Simulation summary

monoclinic HfO2 in P21/c, Ba on Hf's site next to S on O's site, charge -1, spin 1/2, on the O site with 3 Hf at a mean 2.08 Å, about C1 symmetry, nucleus: O with 3 Hf at 2.06 to 2.25 Å and 1 S at 2.31 Å, 2.31 Å from the atom with the most spin
functional: HSE06 hybrid DFT
remark: this charge is never the stable one
isotropic ¹⁷O hyperfine coupling a: -61.4 MHz
axial ¹⁷O hyperfine coupling b (A∥ = a + 2b): -48.7 MHz
quadrupole coupling eQVzz/h of ¹⁷O: -3.14 MHz
field-gradient asymmetry η: 0.27
net spin on the atom (in its Voronoi cell): 0.288 electrons
net s spin on the atom (in its PAW sphere): 0.009 electrons

baddeleyite (zirconia), Al-Y pair (Al(Zr)–Y(Zr)), charge -1, spin 1/2, about C1 symmetry, nucleus: O with 3 Zr at 2.11 to 2.17 Å and 1 O at 2.18 Å, 2.18 Å from the atom with the most spin
functional: HSE06 hybrid DFT
remark: this charge is never the stable one
isotropic ¹⁷O hyperfine coupling a: -69.2 MHz
axial ¹⁷O hyperfine coupling b (A∥ = a + 2b): -67.2 MHz
quadrupole coupling eQVzz/h of ¹⁷O: -5.70 MHz
field-gradient asymmetry η: 0.24
net spin on the atom (in its Voronoi cell): 0.408 electrons
net s spin on the atom (in its PAW sphere): 0.011 electrons

alpha-alumina in R-3c, Hf-H pair (Hf(Al)–H(i)), charge -1, spin 1/2, about C1 symmetry, nucleus: O with 4 Al at 1.84 to 1.98 Å, 3.2 Å from the atom with the most spin
functional: DD-PBE0 on HSE06 geometries
isotropic ¹⁷O hyperfine coupling a: -22.9 MHz
axial ¹⁷O hyperfine coupling b (A∥ = a + 2b): -2.00 MHz
quadrupole coupling eQVzz/h of ¹⁷O: 2.45 MHz
net spin on the atom (in its Voronoi cell): 0.032 electrons